We ran hybrid DFT (HSE06) on In4Al3N7 [R3m, no. 160] and found that its ρ is 7.115 g/cc, its average nearest-neighbor distance is 2.173 Å, its a is 3.098 Å, its c lattice constant is 53.76 Å and its average distance from the In site to its 6 nearest neighbors is 2.272 Å.
When C4H6N2O4 [P-1, no. 2] is calculated with TASK (remark: doubtful), the CBM effective mass is 6.55 m0.